Calculated properties

HSE06 on r²SCAN geometries predicts that an O atom (bonded to 2 In, 1 Ga and 1 Zn; 3.54 Å from the defect) at interstitial H (charge -1; as a hydroxyl; nearest metals Zn at 2.5 Å, Zn at 2.6 Å, In at 2.8 Å, Ga at 3.0 Å and In at 3.2 Å) in amorphous multicomponent oxide with In, Ga and Zn cations in a mole ratio of 2:1:3 (remark: such values missed their lab check; a learned potential made the glass; it may ionize in a larger cell; metals trap two of the electrons, and in HSE06 such forms are almost never as stable as charge +1; includes a lasting rearrangement of the glass) has a quadrupole coupling C_Q of ¹⁷O of 2.43 MHz.

HSE06 hybrid DFT gives a Nb-for-Hf substitution complexed with an interstitial N atom in monoclinic HfO$_{2}$ [#14] (charge +1, spin 1/2, about C1 symmetry, nucleus: Hf with 6 O at 2.03 to 2.24 Å and 1 N at 2.21 Å, 2.21 Å from the atom with the most spin) (remark: hardly checked against measurements for such a metal; this charge is never the stable one; the isotropic part lacks core polarization) a principal ¹⁷⁷Hf hyperfine value (smallest in size) of 5.75 MHz, a principal ¹⁷⁷Hf hyperfine value (middle in size) of 6.31 MHz and a principal ¹⁷⁷Hf hyperfine value (largest in size) of 10.4 MHz.

RPBE + harmonic transition-state theory on rescaled r²SCAN geometries and vibrations gives an additional He atom in a-Ti$_{37}$Al$_{27}$C$_{36}$ (mean over cells, no tunneling) (remark: not checked against measurements; a site's energy may be too low, if the glass itself settled; a cell of the glass isn't fully settled; the settled glass's own saddles weren't calculated, which makes the barrier unsure; a most stable site has a host atom moved to another place, and a lower one may have been missed; for H in metallic glasses such barriers are mostly above the measured ones; a learned potential made the glass; may be off by several orders of magnitude) a log10 of the diffusivity in m²/s (25 °C) of -28.6, a log10 of the diffusivity in m²/s (100 °C) of -24.1 and a log10 of the diffusivity in m²/s (400 °C) of -16.3.

r²SCAN on r²SCAN+rVV10 geometries gives the adsorbed product of the step O-H* + O-Sb(NMe2)2* → (O)2Sb(NMe2)* + HNMe2 (earlier: Sb(NMe2)3 binds at O-H and loses NMe2 as HNMe2) on a-SiO$_{2}$ (4.1 OH/nm²) (coverage 0.69 per nm²) (remark: one small patch, and a learned potential made the glass; the surface is metastable, as it has a lower form; the product may have lower forms) a shift of the vacuum level by the adsorbate (relative to the adsorbate-free surface) of -0.31 eV.

LAK on r²SCAN geometries predicts that an O atom (bonded to 4 Zn; 3.41 Å from the defect) at an O vacancy with one H 2.1 Å away (charge -1; as H on metal; the missing O was bonded to 1 Ga and 2 Zn; the metals nearest to the vacant site are Ga at 1.5 Å, Zn at 1.6 Å, Zn at 1.9 Å, Ga at 3.3 Å and Zn at 3.4 Å) in amorphous In-Ga-Zn oxide (In:Ga:Zn = 1:1:4) (remark: such values missed their lab check; a learned potential made the glass; it may ionize in a larger cell; metals trap two of the electrons, and in HSE06 such forms are almost never as stable as charge +1) has a quadrupole coupling C_Q of ¹⁷O of 1.51 MHz.

r2SCAN meta-GGA gives RhAl (CsCl prototype), Σ5 (310)[001] symmetric tilt GB, Nb on Rh site (substituting on the most open Rh site, one solute atom per 0.84 nm²) (remark: not checked against measurements) a segregation energy from a substitutional site in bulk RhAl (negative if bound) of -1.79 eV.

ωB97M-V/SMD//B3LYP-D4 with 12 explicit outer waters gives the aqueous equilibrium [Co(H2O)6]²⁺ + C6H15NO3 ⇌ [Co(C6H15NO3)(H2O)2]²⁺ + 4 H2O (ligand, in any protonation state: triethanolamine) (remark: this method missed its lab check; the method's mean absolute error on like measurements is 2.5 log units) a log10 of the binding constant at 25 °C of 7.5 and a standard Gibbs energy of reaction at 25 °C of -42.6 kJ/mol.

rev-vdW-DF2//r²SCAN+rVV10 predicts that the reaction NiCl2(NH3)2* + 2 H* (on O) → Ni vacancy holding 2 H + NiCl2(NH3)2(g) at a top Ni atom (originally bonded to 5 O) on unpassivated NiO(100) surface (1.38 nm² cell) (remark: not checked against measurements; another spin state is close in energy) has a desorption energy of the etch product of 1.51 eV.

r2SCAN meta-GGA predicts that interstitial O near the interface of Al2O3 on As-terminated In0.5Ga0.5As(001) (0.2 Å into the In0.5Ga0.5As from interface 1, the upper As-terminated (001) face of In0.5Ga0.5As against Al2O3, bonded to 1 Al + 1 As at charge +2, bonded to 1 Al + 1 As at charge 0, Fermi level at the VBM of In0.5Ga0.5As, against O2 molecules) (remark: one site in one model; includes a wider rearrangement of the stack; not checked against measurements) has a formation energy (charge +1) of -2.42 eV and a formation energy (charge 0) of -2.76 eV.

r²SCAN+rVV10 on rev-vdW-DF2 geometries gives an ordered monolayer of the thiol C7H8S (R-SH → RS* + ½ H2, R = benzyl) on pristine (110) face of NiAl (3.46 molecules per nm², 2 per cell) (remark: this kind of calculation missed its lab check; such changes were mostly too negative) a change in work function on coating of -1.11 eV.

PBEsol on rescaled r²SCAN geometries gives a freestanding 1.14 nm thick membrane with (110) surface orientation, made of WSi$_{2}$ [#139] (5 atomic layers, with 5.6 F atoms/nm² adsorbed in an ordered layer on the top face, 300 K, current along [1-10]) (remark: not checked against measurements; functionals differ widely on its moments) a ballistic conductance per width of 6.43 G₀/nm, a ballistic conductance per cross-sectional area of 0.439 ×10¹⁵ S/m², a ratio to the bulk's ballistic conductance per area of 3.19, a ratio to the bulk's conductivity (at the same constant relaxation time) of 1.58 and a ratio to the clean film's ballistic conductance (along the same crystal direction) of 0.927.

LAK on r²SCAN geometries gives an O atom (bonded to 2 Ga and 1 Zn at 1.86 to 1.97 Å) in amorphous oxide of Ga and Zn in the atomic ratio 1:1 (defect-free, quenched sample 6) (remark: such values missed their lab check; a learned potential made the glass) a quadrupole coupling C_Q of ¹⁷O of 4.82 MHz.

r²SCAN on r²SCAN+rVV10 geometries predicts that an isolated slab with 6 metal-atom layers built from bulk P42/nmc Hf$_{0.5}$Zr$_{0.5}$O$_{2}$ in the (101) orientation (indexed on a 3.6 × 3.6 × 5.2 Å cell, Hf and Zr in alternate planes, with 2 H2O taken up on each face, doped with 2 La for Hf and 1 O vacancy per 45 Å² cell, dopants in the second cation layer at the face with the higher vacuum level before doping) (remark: not checked against measurements; sensitive to the arrangement of H) has a change on doping in the vacuum-level step (face with the higher vacuum level before doping minus face with the lower vacuum level before doping) of 0.61 eV.

PBEsol on HSE06 geometries predicts that a B-for-Mg substitution complexed with a N-for-O substitution in rock-salt MgO (charge +1, spin 1/2, about Cs symmetry, nucleus: Mg with 5 O at 2.04 to 2.13 Å and 1 N at 2.25 Å, 2.25 Å from the atom with the most spin, mean of 2 alike) (remark: this charge is never the stable one) has a quadrupole coupling eQVzz/h of ²⁵Mg of 2.70 MHz and a net spin on the atom (in its Voronoi cell) of 0.005 electrons.

G0W0@ωB97X-D3(BJ)//ωB97X-D3(BJ) predicts that gaseous As(NMe2)3 (name: tris(dimethylamino)arsine) has a binding energy of occupied level 1 (counted from the highest, with levels of like energy grouped) of 7.9 eV, a binding energy of occupied level 2 (counted from the highest, with levels of like energy grouped) of 8.0 eV, a binding energy of occupied level 3 (counted from the highest, with levels of like energy grouped) of 9.0 eV, a binding energy of occupied level 4 (counted from the highest, with levels of like energy grouped) of 10.2 eV, a binding energy of occupied level 5 (counted from the highest, with levels of like energy grouped) of 11.6 eV and a binding energy of occupied level 6 (counted from the highest, with levels of like energy grouped) of 12.2 eV.

rev-vdW-DF2 predicts that O$_{2}$ on the (10$\bar{1}$5) face of ruthenium precovered by N,N′-dimethylacetamidinate at 2.4 per nm² (1.69 nm² cell, Me-amd: N,N'-dimethylacetamidinate) (remark: this method missed its lab check on clean surfaces; an adsorbed state may be short-lived; it may split as it lands) has an adsorption energy (negative if bound) of -2.46 eV.